Computed values

We ran RPBE//r2SCAN+rVV10 on the reaction O-H* + Si(OMe)4 + MeNH2 → O-Si(OMe)3* + MeOH + MeNH2 (first ligand exchange) on α-cristobalite SiO2(101) with 4.9 single silanols per nm² (1.63 nm² cell) (remark: not checked against measurements) and found that its co-adsorption energy of both molecules before reaction (negative if bound) is -0.13 eV, its reaction energy (from the separated reactants to the separated products) is -0.08 eV, its reaction energy (from the separated reactants to the separated products, at the best site found) is -0.21 eV, its reaction energy (from the separated reactants to the adsorbed products, before desorption) is -0.69 eV and its desorption energy of both gaseous products is 0.61 eV.